Calculated properties

Q: What does r²SCAN+rVV10 give for Hg$_{3}$SSe$_{3}$Tl$_{2}$ (C2)?
A: The mass per unit volume is 8.68 g/cm³, the signed distance to the hull of all other phases (positive above) is 1 meV per atom and the E$_{coh}$ per atom is 2.34 eV/atom.

Q: What does DFT (PBE) give for B$_{4}$CrReV$_{2}$ (Pmm2)?
A: The shear modulus μ is 211 GPa and the Young's modulus is 515 GPa.

Task: estimate the r²SCAN+rVV10 result for Br$_{2}$S$_{2}$V (C2/m).
Answer: magnetization M 0.20 Bohr magnetons per atom

Q: What does r2SCAN meta-GGA give for Mn₃CN (Cmcm)?
A: The largest local moment is 3.20 Bohr magnetons, the spontaneous magnetization is 0.00 T, the magnitude of the spin polarization at the Fermi level is 0.0 % and the energy change from FM to the most stable non-FM ordering is -117.8 meV per magnetic atom.

Q: What does r²SCAN+rVV10 give for BrH$_{2}$La (R$\bar{3}$m)?
A: The heat of formation is -1.28 eV/atom.

Q: What does r2SCAN meta-GGA give for Co$_{3}$CuS$_{4}$ (I$\bar{4}$2m)?
A: The magnetization M is 0.25 Bohr magnetons per atom.

Q: What does DFT (PBE) give for antimony(III) oxyfluoride (Pmn2$_{1}$)?
A: The magnetization M is 0.00 Bohr magnetons per atom.

Task: estimate the PET-MAD corrected by r²SCAN, by classical dynamics result for zircon-type ScVO4 (I41/amd) (temperature: 1200).
Answer: average linear CTE (300–1200 K, MD with a DFT-corrected MLIP) 8.6 10⁻⁶/K

Q: What does PBEsol+DMFT at 600 K give for ordered Mg$_{0.5}$Cd$_{0.5}$Fe$_{2}$O$_{4}$ (F$\bar{4}$3m)?
A: The magnetic-ion share of the DOS at whichever edge of that gap has the smaller share is 44 %.

Q: What does r2SCAN meta-GGA give for LuCo2Be3 (P6/mmm)?
A: The magnetization M is 0.00 Bohr magnetons per atom.

Task: estimate the r²SCAN+rVV10 result for rubidium tetrachloropalladate (P4/mmm).
Answer: mass per unit volume 3.18 g/cm³, signed distance to the hull of all other phases (positive above) -15 meV per atom and E$_{coh}$ per atom 3.29 eV/atom

Q: What does r²SCAN+U give for Fe$_{4}$Nd$_{3}$O$_{12}$ (Pm)?
A: The heat of formation is -2.35 eV/atom.

Task: estimate the r2SCAN meta-GGA result for Al$_{2}$GeH$_{2}$O$_{6}$ (C2/c).
Answer: calculated minimum vertical gap between the valence and conduction bands 5.14 eV

Q: What does HSE06 hybrid DFT give for zinc selenite (R$\bar{3}$)?
A: The calculated energy band gap is 4.84 eV.

Task: estimate the r²SCAN+rVV10 result for BaS$_{4}$Y$_{2}$ (C2/m).
Answer: mass per unit volume 4.06 g/cm³ and E$_{coh}$ per atom 5.74 eV/atom
Experimentally, BaS4Y2 (CaFe2O4 type, Pnma) has a density of 4.03 g/cm³ (X-ray density).

Q: What does r²SCAN+rVV10 with independent particles and HSE06's gap, at long wavelengths give for ILiSnTe (P4/mmm) (gap: HSE06, wavelength: 589, thickness: 500)?
A: The index of refraction n(λ → ∞) at the independent-particle level is 4.96 and the IPA birefringence Δn(0) in the static limit is 1.772.